Computed values

Q: What does r²SCAN+rVV10//rev-vdW-DF2 give for the loss of one Cl atom from adsorbed MoCl5 to the Mo(321) surface, leaving MoCl4* and Cl*, at a silicon precoverage of 5.4 atoms per nm² (1.11 nm² surface supercell) (remark: the same calculation in rev-vdW-DF2 missed its lab check on clean surfaces' barriers)?
A: The apparent activation energy relative to the gas-phase reactant is -4.48 eV.